DFT results

r²SCAN predicts that MnCaOSe (Pnma, orthorhombic) has an E(VB) − E(VB−1) in the spin channel of the valence-band maximum of 0.00 eV.
r²SCAN predicts that sodium copper magnesium fluoride (NaCuMg2F8) (Cmmm, orthorhombic) has an E(VB) − E(VB−1) in the spin channel of the valence-band maximum of 0.00 eV.